Simulation summary

Si3Ge9N16 (space group P1, no. 1)
functional: LDA
energy of mixing from Ge3N4 and Si3N4 in the P31c structure: -0.119 meV/atom